{"formula": "amorphous InGaZnO4 of low density (5.24 g/cm³)", "case": "In atom (bonded to 5 O at 2.08 to 2.20 Å), defect-free, quenched sample 8", "xc": "LAK on r²SCAN geometries", "remark": "such values missed their lab check, which had only other elements; a learned potential made the glass", "quadrupole coupling constant C_Q of ¹¹⁵In [MHz]": 153}
{"formula": "amorphous oxide of In and Ga in the atomic ratio 3:1", "case": "In atom (bonded to 5 O; 3.00 Å from the defect) at an O vacancy holding one H (charge -1; as H on metal; the missing O was bonded to 1 In and 2 Ga; nearest metals Ga at 1.7 Å, Ga at 1.9 Å, In at 2.0 Å, In at 3.2 Å and Ga at 3.2 Å)", "xc": "HSE06 on r²SCAN geometries", "remark": "such values missed their lab check, which had only other elements; a learned potential made the glass; it may ionize in a larger cell; metals trap two of the electrons, and in HSE06 such forms are almost never as stable as charge +1", "quadrupole coupling constant C_Q of ¹¹⁵In [MHz]": -185}